Computed values

When the MgTe(10-10) surface (space group P63mc) (slab thickness = 3.9 Å) is calculated with DFT-PBEsol, the calculated direct gap E_g,dir is 2.837 eV. In experiments on bulk MgTe (zincblende, F-43m), the band gap is 3.4 eV (direct, low temperature).
When the PbWS4(001) surface (space group I41/a) (slab thickness = 11.6 Å) is calculated with DFT-r2SCAN, the calculated direct gap E_g,dir is 1.111 eV.
We ran DFT-HSE06 on the AgAlSSe(010) surface (space group Cc) (slab thickness = 4.1 Å) and found that its calculated direct gap E_g,dir is 3.820 eV.
When HfSnO4 (space group Cmmm) is calculated with HSE06@PBE, the calculated direct gap E_g,dir is 4.372 eV.